Within r2SCAN+rVV10, InCp adsorbed on hydroxylated wurtzite ZnO(0001), with 5.6 bridging OH per nm² (molecular adsorbate, areal density 0.92 nm⁻²) (remark: partly dissociated, with a bond stretched by over 18%; the slab has an unscreened polarization field; a bond of the surface opens) is found to have a surface preparation energy (distortion to the adsorption geometry) of 1.78 eV, an adsorbate deformation energy of 0.53 eV, an interaction energy between the distorted adsorbate and distorted surface of -3.71 eV and a non-local van der Waals contribution to the adsorption energy of -0.34 eV. Within HSE06-D3(BJ)//r2SCAN+rVV10, the reaction O-H* + IMe → O* and (IMe·H)* (IMe = 1,3-dimethylimidazol-2-ylidene) on amorphous HfO2 with 6.7 OH per nm² (1.19 nm² cell) (remark: not checked against measurements; one patch of a glass that a learned potential made) is found to have a ΔE_rxn (separated reactants → adsorbed products, surface annealed) of -1.55 eV. Within r2SCAN+rVV10, the band of the Mo-Cl stretch of Cl bonded to Mo (mixed with the skeletal bend at Si bonded to four O; skeletal bend at Mo bonded to four Cl and two O; 2 modes per cell) at the reacting site before the step O-H* + O-MoCl4* → (O)2MoCl3* + HCl (earlier: MoCl5 binds at O-H and loses Cl as HCl) on a-SiO2 with 4.1 surface OH sites per nm² (1.5 nm² supercell) (remark: not checked against measurements; one small patch, and a learned potential made the glass; less sure, as it couples to atoms that were held) is found to have an IR intensity per cell with the field normal to the surface of 75 km/mol. Within HSE06 on r2SCAN geometries, a Zn atom (bonded to 4 O and 1 H; to 4 O without the defect; 2.01 Å from the defect) at interstitial H (charge -1; as H on metal; nearest metals In at 1.8 Å, Zn at 2.0 Å, Zn at 2.4 Å, Zn at 2.5 Å and In at 3.2 Å) in low-density amorphous InGaZnO4 (5.24 g/cm³) (remark: such values missed their lab check; a learned potential made the glass; usually not the lowest form at this charge) is found to have a C_Q(⁶⁷Zn) of -28.7 MHz. Cleavage on the (100) plane of Ag (Fm-3m) (cut between atomic planes 2.05 Å apart) was studied in PBEsol on rescaled r2SCAN geometries (remark: not checked against measurements), where its relaxed W_sep (1×1 cell, total for the two surfaces) equals 2.25 J/m^2, its sum of the unrelaxed surface energies of the two cleavage faces (γ1 + γ2) equals 2.25 J/m^2 and its peak cohesive stress in unrelaxed cleavage, approximated by the stress at r2SCAN's peak-stress opening equals 14.9 GPa. Within r²SCAN, the Ge-N pair (Ge_Si–N_i) in diamond cubic elemental silicon (Fd-3m) (charge -1, C1 symmetry, atom: the defect's N, with 2 Si as neighbours) is found to have a Si-N-Si angle of 141 deg. The reaction Si-CH3 + H2 → Si-H + CH4 of one molecule with one Si-CH3 bond in methyl-terminated OSG (SiCOH) with Me/Si = 1.0 (Si22C22O33H66 cell) (attack at the Si of one SiO2C2 unit, 1.85 Å bond picked for low saddle-point energy, leaving C attached to 3 H and 1 Si at 111°, 111° and 113° to this bond) was studied in transition-state theory on r2SCAN+rVV10 (remark: not checked against measurements; the glass is a bond-switching model; other bonds change too; may be several orders of magnitude too high; no tunnelling or back reaction), where its intrinsic rate constant at 25 °C with the molecule in place at the bond (log10 of the value in s⁻¹) equals -39.6 and its log10 of the reaction rate per bond in s⁻¹ at 25 °C, in equilibrium with the gas at 1 bar equals -42.3. Within optB88-vdW//rev-vdW-DF2, the reaction Mo(CH2CHCH2)Cp(CO)2* → Mo(cyclo[CCHCHCHCH])(CH2CHCH2)(CO)2* + H* on Mo(110) precovered with 2.9 CH2CHCH2 per nm² (1.75 nm² surface supercell) (remark: the same calculation in rev-vdW-DF2 missed its lab check on clean surfaces' barriers; the layer rearranges into a higher form than its reference, and a lower one may exist; an adsorbed state may be short-lived; the search may have missed a lower arrangement of the layer) is found to have a transition-state energy relative to the adsorbed reactant of 1.10 eV. Within HSE06, an N dangling bond (backed by two Si and one Al) near the interface of Si3N4 on the polar faces of Al0.25Ga0.75N (1.2 Å into the amorphous Si3N4 from interface 1, the metal face, (0001), of Al0.25Ga0.75N against Si3N4, total charge 0, reaction: N-H + H′2 → N-H′ + HH′) (remark: one path at one site in one model; an end point may not be fully relaxed; more than one step, with one saddle converged; the path dips below its end; not checked against measurements) is found to have a reverse barrier of 1.25 eV. Zr on Si's site in zinc-blende GeSi (F-43m) (ordered model, neutral, Zr relaxed off the site, 1e20 defects/cm³) was studied in PBEsol (partly with r2SCAN force constants) + T-matrix and Boltzmann transport (remark: the same calculation in r2SCAN missed its lab check; from a small supercell, whose images affect the defect strongly; the real, disordered material conducts heat much less well), where its mean rate of pure mass-difference scattering of phonons by defects at 0.5 THz equals 0.0094 ns⁻¹, its mean rate of pure mass-difference scattering of phonons by defects at 1 THz equals 0.18 ns⁻¹, its mean rate of pure mass-difference scattering of phonons by defects at 1.5 THz equals 1.4 ns⁻¹, its mean rate of pure mass-difference scattering of phonons by defects at 2 THz equals 14 ns⁻¹, its mean rate of pure mass-difference scattering of phonons by defects at 3 THz equals 23 ns⁻¹ and its mean rate of pure mass-difference scattering of phonons by defects at 4 THz equals 16 ns⁻¹. Within rev-vdW-DF2, adsorbed Al atom on Rh(111) (remark: this method missed its lab check) is found to have an E_form relative to bulk Al of -1.11 eV. Within HSE06-D3(BJ)//r2SCAN+rVV10 with a CCSD(T) cluster correction, the reaction GeH3* + H* → GeH2* + H2(g) (elimination from an adsorbed fragment; the group's H leaves with the other site's H) at neighbouring atoms of two dimers in one row (Ge-GeH3 and Ge-H) on otherwise hydrogen-covered germanium (001)-(2×1) surface (surface cell area 2.56 nm²) (remark: not checked against measurements; includes a rearrangement after desorption) is found to have an energy required to desorb the gaseous product of -1.37 eV. Within r²SCAN, a Zn atom (bonded to 4 O; 3.96 Å from the defect) at interstitial H (charge -1; as H on metal; nearest metals Zn at 1.6 Å, Zn at 1.8 Å, Zn at 2.8 Å, Zn at 3.2 Å and Ga at 3.3 Å) in amorphous Ga-Zn oxide (Ga:Zn = 1:2) (remark: such values missed their lab check; a learned potential made the glass; usually not the lowest form at this charge; includes a lasting rearrangement of the glass) is found to have a C_Q(⁶⁷Zn) of 15.5 MHz and an asymmetry parameter η of the electric field gradient tensor of 0.36. Within LDA, polar orthorhombic (Pca21) HfO2 with La on 12.5% of the cation sites and F on 6.25% of the anion sites (stress-free, one quasi-random Hf28La4O60F4 cell, uniform polarization reversal with oxygen crossing the cation planes, through Pbcm) (remark: the same calculation in r2SCAN+rVV10 missed its lab check; real films switch at far lower fields) is found to have an intrinsic coercive field from the maximum slope of the switching path, forward of 18.5 MV/cm and a homogeneous-switching coercive field from the path's steepest slope, backward of 16.3 MV/cm. an isolated system of one neutral rubidium atom and one neutral thallium atom (lowest state found, E(AB) − E(A) − E(B)) was studied in scalar-relativistic PBE0 (remark: not checked against measurements; lacks spin-orbit coupling, which matters here), where its V(r = 1.1 Å) equals 174.9 eV, its V(r = 1.2 Å) equals 116.6 eV, its V(r = 1.3 Å) equals 79.22 eV, its V(r = 1.4 Å) equals 54.65 eV, its V(r = 1.5 Å) equals 38.15 eV and its V(r = 1.6 Å) equals 26.89 eV. Within ωB97M-V//ωB97X-D3(BJ), gas-phase dissociative attachment (e + TaCl5(C2H4) → C2H4 + TaCl5⁻) (remark: not checked against measurements) is found to have a thermochemical threshold Eth(0 K) of -2.42 eV.